DFT results

Within HSE06, Ga on In's site next to N on O's site in bixbyite In2O3 [Ia-3] (charge +2, spin 1/2, on the In site with 6 O at a mean 2.19 Å, about C1 symmetry, nucleus: In with 5 O at 2.16 to 2.18 Å and 1 N at 2.54 Å, 2.54 Å from the atom with the most spin) is found to have a quadrupole coupling eQVzz/h of ¹¹⁵In of 168 MHz, a field-gradient asymmetry η of 0.69, a net spin on the atom (in its Voronoi cell) of -0.002 electrons, a net s spin on the atom (in its PAW sphere) of -0.002 electrons and a net p spin on the atom (in its PAW sphere) of -0.002 electrons.
A complex of Ga-site In and Ga-site Fe (In_Ga–Fe_Ga) in beta-Ga₂O₃ (charge 0, spin 5/2, on the Ga site with 6 O at a mean 2.00 Å and the Ga site with 6 O at a mean 2.00 Å, about C1 symmetry, nucleus: In with 6 O at 2.08 to 2.19 Å, part of the defect, 3.1 Å from the atom with the most spin) was studied in PBEsol on HSE06 geometries, where its quadrupole coupling eQVzz/h of ¹¹⁵In equals 96.9 MHz and its net spin on the atom (in its Voronoi cell) equals 0.005 electrons.
A complex of a missing In atom and In-site W (v_In–W_In) in GaInO₄Zn [P2/m] (Ga and Zn ordered in rows, charge -1, spin 1/2, on the In site with 6 O at a mean 2.19 Å and the In site with 6 O at a mean 2.19 Å, about C1 symmetry, nucleus: In with 6 O at 2.09 to 2.25 Å, 3.27 Å from the atom with the most spin) was studied in DD-PBE0 on HSE06 geometries (remark: sensitive to the k-mesh), where its quadrupole coupling eQVzz/h of ¹¹⁵In equals 172 MHz and its net spin on the atom (in its Voronoi cell) equals 0.022 electrons.